DFT results

| Compound | Space group | Case | Method | Result |
|---|---|---|---|---|
| C18 F12 | C2/c | - | GW (G0W0 from r2SCAN) | theoretical smallest direct gap 4.570 eV |
| Al1 Cu1 Ru2 | P4/mmm | - | DFT-r2SCAN | elastic constant C33 313.8 GPa; elastic constant C44 169.4 GPa; Poisson's ratio (Hill average) 0.292; longitudinal speed of sound in a polycrystal 6.370 km/s; transverse speed of sound in a polycrystal 3.453 km/s; elastic Debye temperature 489.1 K |
| Nb1 Te4 Ti2 | C2/m | under biaxial strain of +2.25% in the (001) plane, other dimensions fixed | DFT-PBEsol | magnetic moment 0.12 μB per atom |
| ordered Sc0.4In0.4Ga0.2N | R3m | pressure: 5 GPa | DFT-PBEsol | volume 11.1 Å³ per atom |